## Sc<sub>4</sub>Zn<sub>3</sub>Ga (R-3m)
r²SCAN, with independent particles results
k<sub>film</sub>(193 nm): 2.70
film n at 193 nm: 1.29
film thickness required to reach an optical density of 3 at 193 nm: 40 nm